| Formula | Symmetry | System | Theory | Remark | Result |
|---|---|---|---|---|---|
| unsupported 6-cation-layer HfO$_{2}$ (100) slab cleaved from the monoclinic P21/c phase | - | at +3% biaxial strain, bare | LDA on r²SCAN+rVV10 geometries | not checked against measurements | surface energy per unit area (mean of both faces, relative to the equally strained crystal) 1.90 J m⁻²; total energy referenced to the zero-strain bulk monoclinic phase (space group P21/c) 681.7 meV per cation; E$_{bulk}$(parent crystal, same strain) − E$_{bulk}$(monoclinic P21/c, unstrained) 110.8 meV per cation; magnitude of the vacuum potential step across the slab 0.00 eV |
| Si(100)-(2×1) passivated with one H per dimer atom, in which 6.8 H/nm² have been swapped for I | - | reaction H(surface) + HI(g) → I(surface) + H2(g), 1.18 nm² cell | HSE06//r²SCAN+rVV10 | r2SCAN+rVV10 missed its lab check on metals | ΔE$_{r}$ averaged over coverage from 0 to this value -0.50 eV; mean ΔE$_{rxn}$ from 5.1 nm⁻² up to this coverage -0.13 eV |
| alpha-quartz silicon(IV) oxide | P3$_{2}$21 | B replacing Si adjacent to N replacing O, charge 0, spin 1, about C1 symmetry, nucleus: O with 1 B at 1.42 Å and 1 Si at 1.59 Å, 2.45 Å from the atom with the most spin | r²SCAN on HSE06 geometries | the ground state is unsure; HSE06, which gave the structure, may spread the hole too far; in a test radical the isotropic part was over 25% off the all-electron value | isotropic hyperfine parameter a for ¹⁷O -1.08 MHz; ¹⁷O anisotropic hfi parameter (A∥ − a)/2 -3.67 MHz |
| α-trisilicon tetranitride | - | H replacing N, on the 2a site with 3 Si neighbours at a mean 1.73 Å | r²SCAN with HSE06 band edges | a charge may not be stable; a further charge may be stable; the carriers may be the host's own | lowest stable charge state -4 e |
| molybdenum (Mo) | Im$\bar{3}$m | unsupported 1.12-nm-thick nanosheet with (110) faces, made, 5 atomic layers, with 7.1 N atoms/nm² adsorbed in an ordered layer on the top face, 300 K, current along [1-1-1] | PBEsol on rescaled r²SCAN geometries | not checked against measurements | ballistic Landauer conductance per unit width at μ − E$_{F}$ = -0.2 eV 15.2 G₀/nm; ballistic Landauer conductance per unit width at μ − E$_{F}$ = -0.1 eV 15.3 G₀/nm; ballistic Landauer conductance per unit width at μ − E$_{F}$ = +0.1 eV 13.8 G₀/nm; ballistic Landauer conductance per unit width at μ − E$_{F}$ = +0.2 eV 14.7 G₀/nm |
| InGaZnO4 | P2/m | Al on Zn's site next to a vacancy of O, with its cations ordered, on the O site with 3 In + 1 Zn neighbours at a mean 2.12 Å, net spin 0 μB at charge +3 and 1 μB at charge +2 | HISS + one-dimensional multiphonon theory with HSE06 coupling | one charge is never the lowest (negative U); the pair isn't bound at some charges; from an extrapolated curve; near or past the s-wave limit, so it only shows fast capture; such values missed their lab check badly, and real capture can be far faster | electron trapping cross-section at 300 K, direct multiphonon mechanism, trap charge +3 before capture 1.9e-11 cm² |
| chlorine-passivated Si$_{0.5}$Ge$_{0.5}$(100)-(2×1) surface with a single Cl on every dimer atom | - | Si2H6 adsorbed, 1.22 nm² cell | transition-state theory on ωB97M-V//r²SCAN+rVV10 | not checked against measurements; a lower, reacted state exists; one random arrangement of the alloy | common logarithm of k$_{des}$ in s⁻¹ for the molecularly adsorbed species leaving intact at 150 °C 12.7 |
| clean Ru(0001) | - | reaction Ru(EtCp)(NC4H4) → C11H12NRu* + H* (by C-H scission; Ru(EtCp)(NC4H4) = (ethylcyclopentadienyl)(pyrrolyl)ruthenium), 1.01 nm² cell, gas at 10 Pa | transition-state theory on optB88-vdW//r²SCAN+rVV10 | r2SCAN+rVV10 missed its lab check on sticking probabilities; assumes that the H is carried off; crowded by its periodic images; the adsorbed molecule has a nearly broken bond; with estimated vibrations | log10 of the net rate per site in s⁻¹ at 150 °C, ignoring competing reactions 3.5; log10 of the net rate per site in s⁻¹ at 250 °C, ignoring competing reactions 4.1; log10 of the net rate per site in s⁻¹ at 350 °C, ignoring competing reactions 4.1; log10 of the net rate per site in s⁻¹ at 450 °C, ignoring competing reactions 4.1 |
| CH2CHC adsorbed on Rh(211) | - | - | rev-vdW-DF2 | - | closest C(ads)–Rh(surf) contact 2.00 Å; longest carbon-carbon bond length in the adsorbate 1.45 Å; r$_{max}$(C–H), adsorbate-internal bonds 1.11 Å |
| gas-phase dissociation HfCp(OH)2 → Hf(OH)2 + Cp | - | - | PBE0-D3(BJ)//ωB97X-D3(BJ) | not checked against measurements | bond dissociation energy (BDE) at 0 K 4.32 eV |
| adsorbed SnCl$_{4}$ on a bare α-Al$_{2}$O$_{3}$ (0001) surface | - | coverage 0.73 per nm², reacted: split into SnCl3 (on Al and O) and Cl (on Al), 1 Sn-Cl bond opened | RPBE-D3//r²SCAN+rVV10 | not checked against measurements; other products may be lower | adsorption energy with surface reaction, referenced to the gas-phase molecule (exothermic negative) -3.52 eV |
| TiSi2 | Fddd | free-standing 1.07 nm thick (001) film, with a the shortest axis and c the longest, 5 atomic layers, with 5.1 F atoms/nm² adsorbed in an ordered layer on the top face | r2SCAN meta-GGA | not checked against measurements; for the clean film: magnetic here, unlike the bulk, perhaps spuriously | [E(slab + n F) − E(slab) − (n/2) E(F$_{2}$)]/n without ZPE -4.64 eV |